orthorhombic Ag3Sn (100) surface, 7.2-Å-thick slab; GGA-PBEsol; work function 4.53 eV
K (Im-3m), (001) surface, 7.8 Å film; GGA-PBEsol; work function 2.16 eV [measured: K (Im-3m): work function = 2.25 eV (approximate, photoelectric threshold)]